Hf2TaS4Se2 [C2/m] | rVV10 | density of states within about 0.2 eV of the Fermi level 0.358 states/eV per atom | shear modulus (Hill average) 25.73 GPa | Young's modulus (Hill average) 63.38 GPa | Poisson's ratio (Hill average) 0.231
TaCo4Al3(100) [I4/mmm], t_film = 8.2 Å | HSE12 | net moment 0.6 μB per atom
CaCoF5 [C2/c], neutral F vacancy (site 3 of 3), 28-atom cell | DFT-HSE06 (remark: not the ground state) | net spin moment of the cell 15 μB | largest spin moment on one atom 3.319 μB
Sc2RuAgC [P4/mmm], B substituting for C, 1 in 6 | PET-MAD-S 1.6 (machine-learned potential) | substitution energy 0.8 eV
Fe4MnSi7 [C2/m], well-separated dopants | PBEsol+DMFT | largest lasting moment of a d shell in the paramagnet 3.071 μB | largest instantaneous moment of a d shell 3.329 μB
chalcopyrite ZnSnAs2, substitutional Nb impurity at the Sn site (Nb_Sn), 1 out of 8 | DFT-r2SCAN | lattice constant a 5.856 Å | lattice constant c 11.74 Å | mean distance from the doped site to its 4 nearest neighbours 2.522 Å | change in volume per atom -0.551 %
MgZn6O7 [Imm2], neutral Zn vacancy (site 2 of 3), 28-atom cell, from the pure elements | MACE-MPA-0 (machine-learned potential) | defect formation energy 4.8 eV
Pd5HgSe [P4/mmm], substitutional Cl impurity at the Se site (Cl_Se), 1 out of 4 | r²SCAN+SOC (remark: doubtful: it includes the strain energy of another functional's geometry) | substitution energy 1.6 eV